{"compound": "Li2CdSnS4", "space_group": "Pmn21, No. 31", "system": "-1.5% isotropic strain within the (010) plane", "method": "DFT (PBEsol)", "average electron effective mass [m₀]": 0.26}
{"compound": "Hf2TiSiO8", "space_group": "I-4m2", "method": "DFT (PBE)", "average electron effective mass [m₀]": 1.70}